DFT results

At the DFT (PBEsol) level, orthorhombic Sc2GaAl in Pmma shows a lowest zone-center optical phonon frequency (negative if imaginary) of 39.38 cm-1, an electron-phonon coupling constant λ of 0.197 and a mean free path l_e of conduction electrons at 300 K of 9.646 nm.